## Ti-doped Σ17(410)[001] symmetric tilt grain boundary in fcc Cu, area per solute atom of 0.79 nm²
DFT-r2SCAN results
remark: not checked against measurements
E_seg^FS (substitutional site in bulk Cu → most stable site on either fracture surface, negative = bound): -0.29 eV